Ga<sub>5</sub>AlP<sub>6</sub> (space group #156), +2.25% shear strain between [0001] and [1-100]
functional: HSE06@PBE
calculated band gap: 2.08 eV

InGa<sub>2</sub>AlO<sub>6</sub> (space group #8), +2% uniaxial strain along [001]
functional: LDA
calculated band gap: 1.73 eV